Simulation summary

hafnium diarsenide (HfAs2) in Pnma by r²SCAN → reflectance at 450 nm 50 %, reflectance at 550 nm 50 %, reflectance at 633 nm 49 %, reflectance at 650 nm 50 %